DFT results

With DFT-r2SCAN, we obtain for the (10-110) surface plane of rhombohedral YFe2O4 (yttrium iron oxide) in R-3m (O-terminated, with Fe (out of FeO), O, O (out of FeO), Y, FeO and O beneath) a work function of 4.41 eV.